Within PBEsol, intermetallic RuRhCo$_2$Ni (space group No. 8) is found to have a mean atomic volume of 11.6 Å³ per atom.
Within AM05, the (110) face of caesium hexachlororuthenate(IV) (space group No. 225) (14.3 Å thick layer) is found to have a WF of 5.38 eV.
Ta substituting for Ti in Ti6Ir7Al16 (space group Fm-3m) (1 in 6) was studied in AM05 (remark: doubtful: it includes the strain energy of another functional's geometry), where its substitution energy E$_{sub}$ equals 0.25 eV.
gold antimonide (AuSb) (space group No. 62) was studied in HSE06 (remark: doubtful: it includes the strain energy of another functional's geometry), where its ΔH$_f$ equals 0.01 eV atom⁻¹.
Within r2SCAN+rVV10, the (10-11) face of intermetallic Ti$_6$Ni$_7$ (space group No. 166) (4.0 Å thick layer) is found to have a surface energy per unit area of 2.73 J/m^2.
Within PBEsol, hafnium at the titanium position (HfTi) in intermetallic TiRhCu$_4$ (space group No. 216) (1-in-4 replacement) is found to have a substitution energy E$_{sub}$ of -0.65 eV.
Within HSE06, strontium palladium gold silicide (SrPdAuSi$_2$) (space group No. 119) is found to have a N(E) within ~0.2 eV of E$_F$ of 0.356 states/eV per atom.
The (100) face of platinum aluminum germanide (Pt$_7$AlGe$_2$) (space group No. 139) (4.0 Å thick layer) was studied in LDA, where its WF equals 5.15 eV.
Within PBEsol, arsenic at the oxygen position (AsO) (site 4 of 4) in lanthanum zinc oxide (La$_2$ZnO$_4$) (space group No. 2) (1-in-16 replacement) is found to have a total spin magnetic moment of the cell of 1 μ_B and a maximum local spin moment of 0.339 μ_B.
intermetallic Sr$_3$Zn$_2$Sn$_2$ (space group No. 71) was studied in BEEF-vdW, where its calculated energy band gap equals 0.00 eV.
cesium nickel chloride (Cs$_2$NiCl$_5$) (space group No. 107) was studied in PBEsol, where its ΔH$_f$ equals -1.36 eV atom⁻¹.
The (001) face of Y$_4$Ge$_2$N (space group No. 139) (22.6 Å thick layer) was studied in HSE06 (remark: doubtful: it includes the strain energy of another functional's geometry), where its surface energy per unit area equals 0.87 J/m^2.
Within r2SCAN+SOC, lutetium indium arsenide (LuIn$_8$As$_9$) (space group No. 8) (middle pair) (remark: doubtful: it includes the strain energy of another functional's geometry) is found to have a defect–defect interaction energy (negative if attractive) of -0.022 eV.
Within r2SCAN, RuPd7 (space group Fm-3m) is found to have a N(E) within ~0.4 eV of E$_F$ of 1.554 states/eV per atom.
Within HSE06, BaAg2VS4 (space group I222) is found to have a maximum local spin moment of 0.996 μ_B.
Within r2SCAN, intermetallic Pd$_2$AuGa$_2$ (space group No. 127) is found to have a N(E) within ~0.4 eV of E$_F$ of 0.286 states/eV per atom.